formula  system  functional  remark  metal off-centering along the armchair direction at s = 0.14 Å [Å]  metal off-centering along the armchair direction at s = 0.26 Å [Å]  metal off-centering along the armchair direction at s = 0.41 Å [Å]  metal off-centering along the armchair direction at s = 0.55 Å [Å]  metal off-centering along the armchair direction at s = 0.71 Å [Å]
SnS-type phase of monolayer SnS  at -2% strain along the zigzag axis with the other axis held, uniform polarization reversal at fixed lattice, s is the path length over all atoms  r2SCAN+rVV10  not checked against measurements  0.34  0.25  0.13  0.05  0.00